First-principles data

Calculations on Zr₂WSiO₈ (R3m, rhombohedral) with DFT-r2SCAN yield a unit-cell edge length a of 5.944 Å, a c of 30.61 Å, a density of 2.779 g cm⁻³, an average nearest-neighbor distance ⟨d_NN⟩ of 1.779 Å, a minimum first-shell distance around Zr of 1.967 Å and a longest Zr bond length in the first coordination shell of 1.980 Å.